Calculated properties

formula, case, method, remark, result
Ti(0001) with a terrace I coverage of 0.8 nm⁻², "etch step *TiI + *I → TiI2(g) (the Ti is an adatom, and takes I from the terrace), 1.19 nm² slab cell", rev-vdW-DF2//r2SCAN+rVV10, not checked against measurements; its electronic state is in doubt; r2SCAN+rVV10's magnetism here may be an artefact, ΔE_rxn (to adsorbed products) -0.01 eV
"surface reaction NHCHCHNH_ads → NHCHCHN_ads + H_ads on NiAl(110), Al/Ni termination", -, r2SCAN+rVV10//rev-vdW-DF2, not checked against measurements, reaction energy with each species adsorbed separately -0.30 eV
the reaction Ni(CO)4* → Ni(CO)3* + CO* on Ni/Si-terminated NiSi(010) (axes b < a < c), -, optB88-vdW//rev-vdW-DF2, this method puts whole depositions too far uphill, reaction energy with each species adsorbed separately -0.82 eV
organosilicate glass (SiCOH) with one methyl group to each Si (modelled as Si22C22O33H66), "reaction Si-O + H2O → Si-OH + H-O of one molecule with one Si-O bond, lowest found in a search over such bonds", rev-vdW-DF2 on r2SCAN+rVV10 geometries, the same calculation in r2SCAN+rVV10 missed its lab check on reaction energies; the glass is a bond-switching model, reaction energy relative to the gas-phase molecule and the pristine glass (negative = exothermic) -0.56 eV
the reaction CH3CH* → CH3C* + H* on Si-terminated NiSi2(111), -, r2SCAN+rVV10//rev-vdW-DF2, not checked against measurements, reaction energy with each species adsorbed separately 0.62 eV
reaction RuCp(CO)* → Ru(CO)* + (Cp)* on Ru(0001), -, r2SCAN+rVV10//rev-vdW-DF2, this method puts whole depositions too far uphill, reaction energy with each species adsorbed separately 0.13 eV
Cl-covered RuAl(110) (6.0 Cl/nm² on the terrace), "etch step *AlCl + *Cl → AlCl2(g) (the Al is an adatom, and takes Cl from the terrace), 1.00 nm² slab cell", r2SCAN+rVV10, not checked against measurements; r2SCAN+rVV10's magnetism here may be an artefact, ΔE_rxn (to adsorbed products) 0.19 eV
"surface reaction CH2OH_ads → CHOH_ads + H_ads on TiN(100), N/Ti termination", -, rev-vdW-DF2, not checked against measurements, reaction energy with each species adsorbed separately 1.13 eV